- cubic Ag1 Mg2 Pd1 in Fm-3m: r2SCAN Mg–Ag nearest-neighbor distance 2.79 Å, Mg–Pd nearest-neighbor distance 2.79 Å
- triclinic C4H7K3O12P2 in P-1: r2SCAN+rVV10 H–O nearest-neighbor distance 1.02 Å, H–C nearest-neighbor distance 1.09 Å, C–O nearest-neighbor distance 1.23 Å, P–O nearest-neighbor distance 1.49 Å, K–O nearest-neighbor distance 2.55 Å
- monoclinic Br1 Cl2 I2 Rb6 in C2/m: r2SCAN+rVV10 Rb–Cl nearest-neighbor distance 3.30 Å, Rb–Br nearest-neighbor distance 3.41 Å, Rb–I nearest-neighbor distance 3.59 Å
- monoclinic C8H6Br2O2 in P21/c: r2SCAN+rVV10 H–O nearest-neighbor distance 1.01 Å, C–H nearest-neighbor distance 1.08 Å, C–O nearest-neighbor distance 1.23 Å, first-neighbor distance r(C–C) 1.38 Å, C–Br nearest-neighbor distance 1.95 Å
- NiCoFeF6 in P42nm: r2SCAN+U Ni–F nearest-neighbor distance 1.99 Å, Co–F nearest-neighbor distance 2.01 Å, Fe–F nearest-neighbor distance 2.02 Å
- monoclinic Ca5 Ga4 in C2/m: r2SCAN first-neighbor distance r(Ga–Ga) 2.52 Å, Ca–Ga nearest-neighbor distance 3.14 Å
- monoclinic Rh1 S2 Se3 Y6 in C2/m: r2SCAN Y–Rh nearest-neighbor distance 2.72 Å, Y–S nearest-neighbor distance 2.75 Å, Y–Se nearest-neighbor distance 2.89 Å
- rhombohedral Ni1 Pd1 Rh2 Sc4 in R-3m: r2SCAN Sc–Rh nearest-neighbor distance 2.73 Å, Sc–Ni nearest-neighbor distance 2.74 Å, Sc–Pd nearest-neighbor distance 2.81 Å
- ZrPt2Si2 in P4/nmm: r2SCAN Pt–Si nearest-neighbor distance 2.34 Å, Zr–Si nearest-neighbor distance 2.91 Å
- cubic Al1 Ba2 Nb1 O6 in Fm-3m: r2SCAN Al–O nearest-neighbor distance 1.97 Å, Nb–O nearest-neighbor distance 2.01 Å, Ba–O nearest-neighbor distance 2.82 Å
- orthorhombic K1 Np2 Se6 in Immm: r2SCAN+rVV10 first-neighbor distance r(Se–Se) 2.37 Å, Np–Se nearest-neighbor distance 2.90 Å, K–Se nearest-neighbor distance 3.40 Å
- monoclinic As4 Ni1 Pd5 in C2/m: r2SCAN Ni–As nearest-neighbor distance 2.40 Å, Pd–As nearest-neighbor distance 2.45 Å
- monoclinic Br5 Tl1 in Cm: r2SCAN+rVV10 first-neighbor distance r(Br–Br) 2.36 Å, Tl–Br nearest-neighbor distance 3.29 Å
- C4H4N2S2 in P21/c: r2SCAN+rVV10 H–N nearest-neighbor distance 1.03 Å, C–H nearest-neighbor distance 1.08 Å, C–N nearest-neighbor distance 1.36 Å, C–S nearest-neighbor distance 1.67 Å
- Pd7SnSi2 in I4/mmm: r2SCAN Pd–Si nearest-neighbor distance 2.42 Å, Pd–Sn nearest-neighbor distance 2.81 Å
- tetragonal Br5 K2 Pd1 in I4mm: r2SCAN+rVV10 Pd–Br nearest-neighbor distance 2.47 Å, K–Br nearest-neighbor distance 3.48 Å